Computed values

HfO₂:In (6.25 cat%) in the monoclinic P21/c phase with compensating V_O on 1.56% of sites, stress-free, one quasi-random Hf30In2O63 cell | r2SCAN+rVV10 | average Z*_Born(In): 3.51 e | average Z*_Born(Hf): 5.11 e | average Z*_Born(O): -2.54 e